| formula | symmetry | method | mean electron effective mass [electron masses] |
|---|---|---|---|
| Y2SiCrO8 | I-4, No. 82 | r2SCAN meta-GGA | 3.37 |